DFT results

Within LAK, RuCo₂Si (Fm3̄m, No. 225) (with the lattice vectors of Co₂FeSi) is found to have a calculated VBM–CBM gap of 0.00 eV.